Computed values

## clean W(110), MoOCl4 adsorbed on a full inhibitor layer of aniline (bound by aniline → C6H6N* + ½ H2; 2.7 per nm²), less one molecule per cell,, 1.48 nm² cell
transition-state theory on optB88-vdW//r2SCAN+rVV10 results
remark: not checked against measurements; with estimated vibrations
kB T² d ln k_des/dT for molecular desorption at 400 °C: 5.37 eV
log10 of the rate constant for non-dissociative desorption in s⁻¹ at 250 °C: -33.9
log10 of the rate constant for non-dissociative desorption in s⁻¹ at 400 °C: -22.3
log10 of the rate constant for non-dissociative desorption in s⁻¹ at 550 °C: -15.0

## a-HfO2 with a surface OH coverage of 6.7 per nm², H2O adsorbed on a full inhibitor layer of ethanethiol (bound by EtSH + OH* → C2H5S* + H2O; 3.3 per nm²), 1.19 nm² cell
transition-state theory on rev-vdW-DF2//r2SCAN+rVV10 results
remark: r2SCAN+rVV10 missed its lab check on layers' densities and losses; one patch of a glass that a learned potential made; the reference surface relaxed to a lower form
kB T² d ln k_des/dT for molecular desorption at 250 °C: 0.45 eV
log10 of the rate constant for non-dissociative desorption in s⁻¹ at 150 °C: 10.6
log10 of the rate constant for non-dissociative desorption in s⁻¹ at 250 °C: 11.6
log10 of the rate constant for non-dissociative desorption in s⁻¹ at 350 °C: 12.3
log10 of the rate constant for non-dissociative desorption in s⁻¹ at 450 °C: 12.8

## a-Al2O3 with a surface OH coverage of 7.2 per nm², MoCl5 adsorbed on a full inhibitor layer of 1,2-ethanedithiol (bound by ethanedithiol + OH* → C2H5S2* + H2O; 2.7 per nm²), 1.11 nm² cell
transition-state theory on r2SCAN+rVV10 results
remark: not checked against measurements; one patch of a glass that a learned potential made; the reference layer relaxed to a lower form; the slab has a lower form; with estimated vibrations
kB T² d ln k_des/dT for molecular desorption at 400 °C: 1.23 eV
log₁₀ of the Arrhenius prefactor for desorption of the intact molecule, in s⁻¹, at 400 °C: 18.2
log10 of the rate constant for non-dissociative desorption in s⁻¹ at 250 °C: 6.3
log10 of the rate constant for non-dissociative desorption in s⁻¹ at 400 °C: 9.0
log10 of the rate constant for non-dissociative desorption in s⁻¹ at 550 °C: 10.6

## Si(100)-(2×1) surface with one OH and one H per dimer and all OH groups aligned on one side of the row, methoxo(methyl)bis(methylcyclopentadienyl)hafnium adsorbed, 1.18 nm² cell
transition-state theory on ωB97M-V//r2SCAN+rVV10 results
remark: not checked against measurements
kB T² d ln k_des/dT for molecular desorption at 250 °C: 1.02 eV
log10 of the rate constant for non-dissociative desorption in s⁻¹ at 150 °C: 7.9
log10 of the rate constant for non-dissociative desorption in s⁻¹ at 250 °C: 10.3
log10 of the rate constant for non-dissociative desorption in s⁻¹ at 350 °C: 11.9
log10 of the rate constant for non-dissociative desorption in s⁻¹ at 450 °C: 13.0

## clean Ru(10-10), MoCl5 adsorbed on a full inhibitor layer of (dimethylamino)trimethylsilane (bound by SiMe3(NMe2) → SiC5H14N* + ½ H2; 2.2 per nm²), 0.92 nm² cell
transition-state theory on rev-vdW-DF2//r2SCAN+rVV10 results
remark: not checked against measurements; its electronic state is in doubt; r2SCAN+rVV10's magnetism here may be an artefact; with estimated vibrations
kB T² d ln k_des/dT for molecular desorption at 400 °C: 5.08 eV
log10 of the rate constant for non-dissociative desorption in s⁻¹ at 250 °C: -29.9
log10 of the rate constant for non-dissociative desorption in s⁻¹ at 400 °C: -18.9
log10 of the rate constant for non-dissociative desorption in s⁻¹ at 550 °C: -12.0

## bare Cu(111), TiI4 adsorbed, 0.88 nm² cell
transition-state theory on optB88-vdW//r2SCAN+rVV10 results
remark: not checked against measurements
kB T² d ln k_des/dT for molecular desorption at 250 °C: 2.10 eV
log10 of the rate constant for non-dissociative desorption in s⁻¹ at 150 °C: -8.1
log10 of the rate constant for non-dissociative desorption in s⁻¹ at 250 °C: -3.3
log10 of the rate constant for non-dissociative desorption in s⁻¹ at 350 °C: -0.1
log10 of the rate constant for non-dissociative desorption in s⁻¹ at 450 °C: 2.3

## clean Ir(111), bis(ethylcyclopentadienyl)ruthenium adsorbed, 1.02 nm² cell
transition-state theory on rev-vdW-DF2//r2SCAN+rVV10 results
remark: this method missed its lab check on desorption; crowded by its periodic images; the adsorbed molecule has a nearly broken bond
kB T² d ln k_des/dT for molecular desorption at 250 °C: 2.47 eV
log10 of the rate constant for non-dissociative desorption in s⁻¹ at 150 °C: -10.1
log10 of the rate constant for non-dissociative desorption in s⁻¹ at 250 °C: -4.4
log10 of the rate constant for non-dissociative desorption in s⁻¹ at 350 °C: -0.6
log10 of the rate constant for non-dissociative desorption in s⁻¹ at 450 °C: 2.1

## bare Mo(110), H2 adsorbed on a full inhibitor layer of trimethoxy(phenyl)silane (bound by SiPh(OMe)3 → SiC9H13O3* + ½ H2; 1.3 per nm²), 1.54 nm² cell
transition-state theory on rev-vdW-DF2//r2SCAN+rVV10 results
remark: r2SCAN+rVV10 missed its lab check on layers' densities and losses
kB T² d ln k_des/dT for molecular desorption at 250 °C: 0.21 eV
log10 of the rate constant for non-dissociative desorption in s⁻¹ at 150 °C: 12.1
log10 of the rate constant for non-dissociative desorption in s⁻¹ at 250 °C: 12.6
log10 of the rate constant for non-dissociative desorption in s⁻¹ at 350 °C: 12.9
log10 of the rate constant for non-dissociative desorption in s⁻¹ at 450 °C: 13.1

## bare WC(0001) with W termination, HfCl4 adsorbed on a full inhibitor layer of aniline (bound by aniline → C6H6N* + ½ H2; 3.4 per nm²), less one molecule per cell,, 0.88 nm² cell
transition-state theory on rev-vdW-DF2//r2SCAN+rVV10 results
remark: not checked against measurements; the layer has a lower form; with estimated vibrations
kB T² d ln k_des/dT for molecular desorption at 250 °C: 1.60 eV
log10 of the rate constant for non-dissociative desorption in s⁻¹ at 150 °C: -1.5
log10 of the rate constant for non-dissociative desorption in s⁻¹ at 250 °C: 2.2
log10 of the rate constant for non-dissociative desorption in s⁻¹ at 350 °C: 4.6

## a-SiO2 with a surface OH coverage of 4.1 per nm², MoO2Cl2 adsorbed on a full inhibitor layer of benzoic acid (bound by PhCOOH + OH* → C7H5O2* + H2O; 3.4 per nm²), less one molecule per cell,, 1.45 nm² cell
transition-state theory on HSE06-D3(BJ)//r2SCAN+rVV10 results
remark: not checked against measurements; one patch of a glass that a learned potential made; the slab has a lower form; with estimated vibrations
kB T² d ln k_des/dT for molecular desorption at 400 °C: 1.04 eV

## amorphous InGaZnO4 with 6.9 OH per nm², bis(ethylbenzene)molybdenum adsorbed, 1.16 nm² cell
transition-state theory on HSE06-D3(BJ)//r2SCAN+rVV10 results
remark: not checked against measurements; an electron probably moves on adsorption; one patch of a glass that a learned potential made; the slab has a lower form
kB T² d ln k_des/dT for molecular desorption at 250 °C: 1.27 eV
log10 of the rate constant for non-dissociative desorption in s⁻¹ at 150 °C: 3.0
log10 of the rate constant for non-dissociative desorption in s⁻¹ at 250 °C: 6.0
log10 of the rate constant for non-dissociative desorption in s⁻¹ at 350 °C: 7.9
log10 of the rate constant for non-dissociative desorption in s⁻¹ at 450 °C: 9.3

## clean Rh(111), bis(ethylcyclopentadienyl)ruthenium adsorbed on a full inhibitor layer of (dimethylamino)trimethylsilane (bound by SiMe3(NMe2) → SiC5H14N* + ½ H2; 2.0 per nm²), 0.99 nm² cell
transition-state theory on rev-vdW-DF2//r2SCAN+rVV10 results
remark: not checked against measurements; crowded by its periodic images; its electronic state is in doubt; r2SCAN+rVV10's magnetism here may be an artefact; with estimated vibrations
kB T² d ln k_des/dT for molecular desorption at 250 °C: 0.85 eV
log10 of the rate constant for non-dissociative desorption in s⁻¹ at 150 °C: 8.1
log10 of the rate constant for non-dissociative desorption in s⁻¹ at 250 °C: 10.1
log10 of the rate constant for non-dissociative desorption in s⁻¹ at 350 °C: 11.4

## clean TiN(100), MoCl5 adsorbed on a full inhibitor layer of p-toluidine (bound by toluidine → C7H8N* + ½ H2; 5.6 per nm²), less one molecule per cell,, 1.78 nm² cell
transition-state theory on r2SCAN+rVV10 results
remark: not checked against measurements; each molecule is taken to wait as the bound ion; the adsorbed precursor is ionized, so this holds only at about one per cell; with estimated vibrations
kB T² d ln k_des/dT for molecular desorption at 400 °C: 1.33 eV
log₁₀ of the Arrhenius prefactor for desorption of the intact molecule, in s⁻¹, at 400 °C: 16.8
log10 of the rate constant for non-dissociative desorption in s⁻¹ at 250 °C: 4.0
log10 of the rate constant for non-dissociative desorption in s⁻¹ at 400 °C: 6.9
log10 of the rate constant for non-dissociative desorption in s⁻¹ at 550 °C: 8.7

## a-WO3 with 4.1 OH/nm² (W native oxide model), dicarbonyl(methylcyclopentadienyl)(nitrosyl)molybdenum adsorbed, 1.46 nm² cell
transition-state theory on optB88-vdW//r2SCAN+rVV10 results
remark: not checked against measurements; one patch of a glass that a learned potential made
kB T² d ln k_des/dT for molecular desorption at 250 °C: 0.88 eV
log10 of the rate constant for non-dissociative desorption in s⁻¹ at 150 °C: 7.4
log10 of the rate constant for non-dissociative desorption in s⁻¹ at 250 °C: 9.5
log10 of the rate constant for non-dissociative desorption in s⁻¹ at 350 °C: 10.8
log10 of the rate constant for non-dissociative desorption in s⁻¹ at 450 °C: 11.8

## clean Pt(111), tetrakis(dimethylamido)hafnium adsorbed on a full inhibitor layer of butylphosphonic acid (bound by BuPO3H2 → PC4H10O3* + ½ H2; 4.8 per nm²), 1.67 nm² cell
transition-state theory on r2SCAN+rVV10 results
remark: not checked against measurements; with estimated vibrations
kB T² d ln k_des/dT for molecular desorption at 250 °C: 1.21 eV
log₁₀ of the Arrhenius prefactor for desorption of the intact molecule, in s⁻¹, at 250 °C: 23.0
log10 of the rate constant for non-dissociative desorption in s⁻¹ at 150 °C: 8.5
log10 of the rate constant for non-dissociative desorption in s⁻¹ at 250 °C: 11.3